Computed values

formula	functional	remark	r(N–O) within the adsorbate [Å]
Ni(cyclo[CCHCHCHCH])(NO) adsorbed on Ni(111)	rev-vdW-DF2	a ligand is bound by another atom than usual	1.30